Computed values

Calculations on ThNI (P4/nmm) with r2SCAN+rVV10 yield a density ρ of 7.92 g/cm^3, a signed distance to the hull of all other phases (positive above) of -370 meV per atom and a cohesive energy of 6.29 eV/atom.
Calculations on GdNi4B (P6/mmm) with r2SCAN meta-GGA yield a density ρ of 9.09 g/cm^3, a signed distance to the hull of all other phases (positive above) of -29 meV per atom, a cohesive energy of 5.24 eV/atom and an electronic DOS g(EF) of 0.36 per eV per atom.
With r2SCAN meta-GGA, we obtain for LiSrPdH3 (P63/mmc) a density ρ of 4.30 g/cm^3, a signed distance to the hull of all other phases (positive above) of 50 meV per atom and a cohesive energy of 2.93 eV/atom.
With r2SCAN meta-GGA, we obtain for CrVAsO₆ (C2) a density ρ of 5.25 g/cm^3, a signed distance to the hull of all other phases (positive above) of 86 meV per atom and a cohesive energy of 5.12 eV/atom.
Calculations on YCo₂H₄ (I4₁/a) with r2SCAN meta-GGA yield a density ρ of 6.07 g/cm^3, a signed distance to the hull of all other phases (positive above) of 222 meV per atom, a cohesive energy of 3.51 eV/atom and an electronic DOS g(EF) of 0.31 per eV per atom.
With r2SCAN+U, we obtain for Mn₃CrO₆ (Ia3̄) a density ρ of 4.97 g/cm^3 and a signed distance to the hull of all other phases (positive above) of -22 meV per atom.
With r2SCAN+U, we obtain for Tl₂FePdF₆ (P4/mmm) a density ρ of 7.44 g/cm^3 and a signed distance to the hull of all other phases (positive above) of 84 meV per atom.
With r2SCAN meta-GGA, we obtain for TlCuPSe3 (P21/c) a density ρ of 5.78 g/cm^3, a signed distance to the hull of all other phases (positive above) of -14 meV per atom and a cohesive energy of 3.14 eV/atom.
With r2SCAN+U, we obtain for Fe₂TeO₆ (P4₂/mnm) a density ρ of 5.72 g/cm^3 and a signed distance to the hull of all other phases (positive above) of -97 meV per atom.
Calculations on Ca₂Pd₃Be (R3̄m) with r2SCAN meta-GGA yield a density ρ of 6.42 g/cm^3, a signed distance to the hull of all other phases (positive above) of 19 meV per atom, a cohesive energy of 3.99 eV/atom and an electronic DOS g(EF) of 0.28 per eV per atom.
Calculations on KAlTe2 (I-4m2) with r2SCAN meta-GGA yield a density ρ of 4.01 g/cm^3 and a cohesive energy of 3.15 eV/atom.
With r2SCAN+U, we obtain for MnHfO₃ (Pnma) a density ρ of 7.95 g/cm^3 and a signed distance to the hull of all other phases (positive above) of 40 meV per atom.
Calculations on Y8P3I8 (R-3m) with r2SCAN+rVV10 yield a density ρ of 5.01 g/cm^3, a signed distance to the hull of all other phases (positive above) of 26 meV per atom, a cohesive energy of 4.61 eV/atom and an electronic DOS g(EF) of 0.28 per eV per atom.
Calculations on Y₂TcOs₃ (P6₃/mmc) with r2SCAN meta-GGA yield a density ρ of 13.03 g/cm^3, a signed distance to the hull of all other phases (positive above) of -10 meV per atom, a cohesive energy of 6.78 eV/atom and an electronic DOS g(EF) of 1.07 per eV per atom.
Calculations on RbCrO₂ (R3̄m) with r2SCAN+rVV10 yield a density ρ of 5.49 g/cm^3, a signed distance to the hull of all other phases (positive above) of 20 meV per atom and a cohesive energy of 4.66 eV/atom.
Calculations on Mg₅Mn₂Sn₂Te₃ (I4/mmm) with r2SCAN meta-GGA yield a density ρ of 4.97 g/cm^3, a signed distance to the hull of all other phases (positive above) of 55 meV per atom, a cohesive energy of 2.92 eV/atom and an electronic DOS g(EF) of 0.29 per eV per atom.
With r2SCAN meta-GGA, we obtain for K2NaIrF6 (Fm-3m) a density ρ of 4.60 g/cm^3, a signed distance to the hull of all other phases (positive above) of -10 meV per atom and a cohesive energy of 4.05 eV/atom.
With r2SCAN+rVV10, we obtain for V₂BrCl₃ (Pmmn) a density ρ of 3.62 g/cm^3 and a cohesive energy of 4.12 eV/atom.
Calculations on KCaMoF₅ (Pmmm) with r2SCAN+U yield a density ρ of 2.78 g/cm^3 and a signed distance to the hull of all other phases (positive above) of 193 meV per atom.
Calculations on NaAg₂TaS₄ (P4̄2m) with r2SCAN meta-GGA yield a density ρ of 3.56 g/cm^3, a signed distance to the hull of all other phases (positive above) of 17 meV per atom and a cohesive energy of 4.14 eV/atom.
Calculations on PdPt₂I₆ (Pnnm) with r2SCAN+rVV10 yield a density ρ of 6.79 g/cm^3 and a cohesive energy of 2.98 eV/atom.
With r2SCAN meta-GGA, we obtain for Sr2CoGaO5 (Cc) a density ρ of 5.28 g/cm^3, a signed distance to the hull of all other phases (positive above) of 17 meV per atom and a cohesive energy of 5.17 eV/atom.
With r2SCAN+rVV10, we obtain for RbHgScF₆ (Amm2) a density ρ of 4.42 g/cm^3, a signed distance to the hull of all other phases (positive above) of 77 meV per atom and a cohesive energy of 4.34 eV/atom.
Calculations on RbSbAsF₇ (P1̄) with r2SCAN+D3 yield a density ρ of 4.02 g/cm^3 and a signed distance to the hull of all other phases (positive above) of 24 meV per atom.
With r2SCAN+U, we obtain for Mn(AsF₆)₂ (I4̄2d) a density ρ of 3.34 g/cm^3 and a signed distance to the hull of all other phases (positive above) of -53 meV per atom.
With r2SCAN+rVV10, we obtain for CsLuSnS₄ (R3̄) a density ρ of 3.87 g/cm^3 and a cohesive energy of 4.41 eV/atom.
Calculations on KInTe₂ (I4/mcm) with r2SCAN meta-GGA yield a density ρ of 4.82 g/cm^3, a signed distance to the hull of all other phases (positive above) of -77 meV per atom and a cohesive energy of 2.84 eV/atom.
With r2SCAN+U+rVV10, we obtain for RbCrCl₃ (P4/mbm) a density ρ of 3.26 g/cm^3.
Calculations on Zn₂(NH₂)P (C2) with r2SCAN meta-GGA yield a density ρ of 3.45 g/cm^3.
Calculations on Fe₂O₃ (Cmc2₁) with r2SCAN+U yield a density ρ of 4.97 g/cm^3 and a signed distance to the hull of all other phases (positive above) of 48 meV per atom. In the lab, Fe2O3 (R-3c) shows a density of 5.12 g/cm³ (given as specific gravity).
With r2SCAN meta-GGA, we obtain for KMo₂Se₂ (P6̄m2) a density ρ of 4.74 g/cm^3, a signed distance to the hull of all other phases (positive above) of 55 meV per atom and a cohesive energy of 4.24 eV/atom.
With r2SCAN+rVV10, we obtain for OsO₂F (C2) a density ρ of 8.95 g/cm^3 and a cohesive energy of 5.18 eV/atom.